First-principles data

According to r²SCAN with a full core hole, an O atom (neighbours Ga at 1.82 Å (which has 4 O), Zn at 1.97 Å (4 O), In at 2.07 Å (5 O)) in amorphous multicomponent oxide with In, Ga and Zn cations in a mole ratio of 3:2:1 (pristine, quenched model 2, 1 eV broadening, energies calibrated against the measured ZnO peak) (remark: such values missed their lab check; a learned potential made the glass) has an onset of the O K-edge absorption (where the cross-section reaches 0.25 Mb) of 532.50 eV, a centroid of the O K-edge absorption (over 528 to 548 eV) of 538.37 eV, a peak energy of the O K-edge absorption (1st of 2 peaks) of 535.2 eV and a peak energy of the O K-edge absorption (2nd of 2 peaks) of 543.1 eV.